Computed values

1. bare monoclinic HfO2(001), F atom (in C4F4; bonded to C; F-C 1.34 Å; one of 2 alike) of reacted hexafluorobutadiene (split into C4F4 (on Hf and O) and 2 × F (on Hf)), coverage 0.95 per nm²: r²SCAN ΔSCF on r²SCAN+rVV10 geometries (remark: its lab check passed, but had no case like this; the surface is metastable, as it has a lower form; other products may be lower) binding energy E_b of the fluorine 1s level with respect to the vacuum level of the surface without adsorbates (calibrated to one measured line) 692.67 eV
2. breakup of surface-bound HCOOH into adsorbed HCO and OH fragments on the (110) face of molybdenum already carrying 1.8 CH2CHCHCH2 per square nanometer, lateral cell area: 1.12 nm²: harmonic transition-state theory on rev-vdW-DF2 (remark: this method missed its lab check on clean surfaces' barriers; the layer has a lower arrangement that the search missed; any barrier to entering the layer is left out) log10 of the reactive sticking coefficient at 300 °C, neglecting site blocking by the layer 0.0
3. β-Si3N4(0001) (OH: 6.0 nm⁻², NH: 6.0 nm⁻²), band of the rock of CH3 bonded to N (the 3rd highest in wavenumber of 3 such; 6 modes per cell) at the reacting site after the step O-H* + Hf(NMe2)4 → O-Hf(NMe2)3* + HNMe2, A_cell = 1.5 nm²: r²SCAN+rVV10 (remark: such values missed their lab check in r2SCAN+rVV10; the product may have lower forms) intensity-weighted mean harmonic frequency 1080 cm^-1, harmonic frequency of the deuterated isotopologue (D replacing H) 830 cm^-1
4. Ta2Si [I4/mcm], complex of a Ta vacancy and an interstitial N atom: r²SCAN + defect scattering theory (remark: not checked against measurements; spin-orbit coupling would change it) direction-averaged residual resistivity per atomic percent in the dilute limit 69.9 μΩ cm per at.%, Δρ_0,a/c in the dilute limit 78.9 μΩ cm per at.%, specific residual resistivity along the c axis (dilute limit) 51.9 μΩ cm per at.%
5. HfZrO4 [Pc], substitutional Mg on the Hf site, polar orthorhombic phase, Hf and Zr in alternate (001) planes, charge -1, C1 symmetry, atom: the defect's Mg, with 7 O as neighbours: HSE06 at r²SCAN's lattice highest local vibrational mode (LVM) frequency with only this atom allowed to move 335 cm^-1
6. gallium zinc oxide (amorphous, 1 Ga per 1 Zn), O atom (bonded to 2 Ga and 1 Zn; 1.98 Å from the defect) at an O vacancy holding two H (charge +2; as one H on metal and a hydroxyl; the missing O was bonded to 1 Ga and 2 Zn; nearest metals Ga at 1.7 Å, Zn at 2.1 Å, Zn at 2.1 Å, Zn at 2.9 Å and Zn at 3.8 Å): LAK on r²SCAN geometries (remark: such values missed their lab check; a learned potential made the glass) C_Q (e²qQ/h) of ¹⁷O -3.32 MHz
7. fluorinated monoclinic ZrO2(-111) carrying 18.0 F per square nanometre, etch step *ZrF4 + HCl(g) → *ZrF4-Cl + H (on 1 O), where Cl is shared with Zr (HCl splitting its H-Cl bond), Zr site with starting neighbours O 1.97, O 1.99, O 2.24, F 2.02, F 2.07, F 2.16, F 2.36 Å, cell area 1.33 nm²: rev-vdW-DF2//r²SCAN+rVV10 (remark: not checked against measurements; a lower path may exist; the product is barely a minimum; the saddle may be that of another motion; the surface is metastable, as it has a lower form) reverse activation barrier 0.01 eV
8. clean Pd(111) surface, surface Pd atom (bonded to 9 Pd, and to Si of the adsorbate; level with the adsorbate-free surface's top heavy atom; one of 2 alike) beside reacted SiHCl3 (split into Cl3Si (on Pd) and H (on Pd)), adsorbate coverage of 0.95 per nm²: r²SCAN+rVV10 (remark: other products may be lower) minimum Pd–Pd bond length 2.73 angstrom, max. Pd-Pd bond distance 2.81 angstrom, r(Pd_surf–Si_ads) 2.39 angstrom
9. oxygen vacancy (V_O) close to the interface between amorphous Y2O3 and amorphous SiO2, d = 5.6 Å from interface 1 into a-SiO2, local coordination 2 × Si, E_F = E_V (a-Y2O3), μ ref. O2 molecule: HISS (remark: one site in one model; includes a wider rearrangement of the stack; an unsure charge correction; not checked against measurements) formation energy for a defect charge of +2 1.30 eV
10. 4H-SiC, interstitial Co atom, 4H polytype, charge +1, 2 unpaired electrons, no free-carrier scattering, direction-averaged: PBEsol (partly with r²SCAN force constants) + T-matrix and Boltzmann transport (remark: the same calculation in r2SCAN missed its lab check on dopants that give free carriers; the defect's scattering is probably a little low; leaves out scattering by the defect's spin or reorientation) phonon thermal conductivity at 300 K and a defect density of 1 × 10¹⁷ cm⁻³ 423 W/(m K), phonon heat conductivity for 1 × 10¹⁸ defects per cubic centimetre at 300 K 405 W/(m K), lattice thermal conductivity κ_l (300 K, 1e19 defects/cm³) 325 W/(m K), κ_latt(300 K) at a defect concentration of 1×10²⁰ cm⁻³ 179 W/(m K)
11. wurtzite BeO, complex of an O vacancy and substitutional Li on the Be site, most stable geometry for each charge state: hybrid DFT (HSE06) (remark: not checked against measurements) Ω_rel for q = +1 with E_F at the valence-band maximum 7.2 Å³, relaxation volume in charge state +1 with the Fermi level at the conduction band minimum 15.2 Å³, strain derivative of the defect formation energy, dE_f/dε, for biaxial tension in the (001) plane, q = +1, E_F at the VBM -134 meV/%, strain derivative of the defect formation energy for uniaxial stress along [100] (tensile strain positive), charge state +1, E_F at the VBM, minimum over defect orientations -73 meV/%, strain coefficient of the formation energy (tension positive) for uniaxial loading along [100] with free lateral relaxation, most positive over orientations, charge +1, Fermi level at E_V -39 meV/%
12. GeSe2 glass, reaction Se-Se + CH3OH → Se-OCH3 + H-Se of one molecule with one Se-Se bond, at one 2.38 Å bond picked for a low transition state, with the attacked Se bonded to 1 Ge and 1 Se, and the leaving Se to 1 Ge and 1 Se at an angle of 96° to the bond, in the product: r²SCAN+rVV10 (remark: a learned potential made the glass) attacked selenium to leaving selenium distance 3.23 angstrom, distance from the molecule-derived O to the attacked Se site 1.83 angstrom, O–H distance (O from the molecule, H the transferred atom) 5.37 angstrom, Se···H distance (leaving atom to transferred atom) 1.49 angstrom
13. a single Mg adatom at a B step (with a triangular microfacet) of Cu(111): transition-state theory on PBEsol with r²SCAN+rVV10's prefactor (remark: the same calculation in r2SCAN+rVV10 missed its lab check on barriers) hopping rate per path for step descent at 25 °C 100000 s⁻¹, hopping rate per path for step descent at 100 °C 3.1e+06 s⁻¹, hopping rate per path for step descent at 250 °C 1.5e+08 s⁻¹, hopping rate per path for step descent at 400 °C 1.3e+09 s⁻¹
14. gaseous ZrCpF3, name: (cyclopentadienyl)trifluorozirconium: G0W0@ωB97X-D3(BJ)//ωB97X-D3(BJ) (remark: not checked against measurements) ionisation energy of occupied level 7, counted from the highest, degenerate levels grouped 14.9 eV, ionisation energy of occupied level 8, counted from the highest, degenerate levels grouped 15.3 eV, ionisation energy of occupied level 9, counted from the highest, degenerate levels grouped 18.4 eV, ionisation energy of occupied level 10, counted from the highest, degenerate levels grouped 18.9 eV, ionisation energy of occupied level 11, counted from the highest, degenerate levels grouped 23.4 eV, ionisation energy of occupied level 12, counted from the highest, degenerate levels grouped 27.9 eV
15. otherwise hydrogen-covered silicon (110) face, band of the bend of SiH bonded to Ge and two Si (2 modes per cell) at the reacting site after the step AsH3(g) → AsH2* + H* (at two bonded surface atoms (bare Ge and bare Ge)), A_cell = 1.3 nm²: DFT-PBEsol (remark: not checked against measurements; the product may have lower forms; rough, from few k-points) IR intensity per cell summed over both in-plane directions 440 km/mol
16. low quartz (SiO2), complex of substitutional Sn on the Si site and substitutional P on the Si site, charge 0, C1 symmetry, atom: the defect's P, with 4 O as neighbours: PBEsol at r²SCAN's lattice highest local vibrational mode (LVM) frequency with only this atom allowed to move 794 cm^-1
17. PtAl2 [Fm-3m], substrate-free layer, 2.29 nm thick, parallel to the (110) plane, 11-atomic-layer-thick film: PBEsol on rescaled r²SCAN geometries DOS at E_F 0.410 states/(eV atom)
18. NbN [P-6m2], vacancy-mediated Fe diffusion, substitutional on the Nb site, paired with V_Nb: RPBE on r²SCAN geometries (remark: not checked against measurements; activation energies built on it missed their lab check) in-plane migration barrier, (001) plane 2.29 eV, upper bound on the migration barrier for three-dimensional diffusion 3.33 eV, highest saddle-point energy for solute jumps, relative to the most stable solute–vacancy pair 1.44 eV
19. atomic F on the Ni-terminated δ-Ni2Si(100) surface, axis order b < a < c, 1.9 nm⁻² of F, ground-state site: BEEF-vdW on rescaled rev-vdW-DF2 geometries (remark: the same calculation in rev-vdW-DF2 missed its lab check on pure metals; the clean slab may be magnetic) reaction energy of HF(g) → F* + ½ H2(g), negative if exothermic -0.85 eV
20. BHCl2_ads on rhodium (100): optB88-vdW//rev-vdW-DF2 (remark: the same calculation in rev-vdW-DF2 missed its lab check) E_ad (negative = bound) -1.86 eV, formation energy w.r.t. HCl(g) + BH3(g) + H2(g) -3.65 eV
21. wurtzite AlN [P63mc], B on Al's site next to Be on Al's site, charge -1, atom: N with 1 B at 1.62 Å, 2 Al at 1.91 Å and 1 Be at 1.98 Å, 1.6 Å from the defect: DFT (r2SCAN) ground-state partial charge on nitrogen from Bader analysis -2.32 e, Δq_Bader(N) relative to the pristine bulk 0.08 e
22. near-interface Ge dangling bond with three Ge back-bonds at Al2O3/Ge(001), 0.6 Å into the Ge from interface 2, the lower (001) face of Ge against Al2O3, total charge 0, reaction: among the atoms of Ge• + HCl, a step that breaks O-Al, Al-Cl, O-H and Al-Cl and forms Ge-Cl, Ge-H and Al-O: RPBE (remark: one path at one site in one model; not checked against measurements) energy difference between final and initial states, E_f − E_i 1.96 eV
23. the gas-phase ligand exchange Co(CH2CHCH2)(CO)3 + Al(C2H5)3 → Co(C2H5)(CO)3 + Al(CH2CHCH2)(C2H5)2: ωB97X-D3(BJ) singlet TS entropy with respect to the isolated reactants (step 1 of 2, 298 K, 1 bar) -200.0 J/(mol K), ZPE contribution to ΔH‡ referenced to infinitely separated reactants (singlet channel, step 1 of 2) 4.7 kJ/mol
24. Se-site-doped 2H-MoSe2 (P63/mmc) with an atomic ratio I/(Se + I) of 2.08% (6.7×10²⁰ cm⁻³), layered bulk, periodic dopants (q = 0), undoped r2SCAN+rVV10 cell, w/o SOC: LAK on r²SCAN+rVV10 geometries (remark: not checked against measurements; its carriers are neither clearly free nor bound) E_C at 0.25 of K→H minus E_CBM (undoped host) 0.172 eV, depth of the K valence valley below the VBM, undoped host 0.315 eV, doping-induced change in the energy separation between the valence band maximum and the valence valley at K -0.015 eV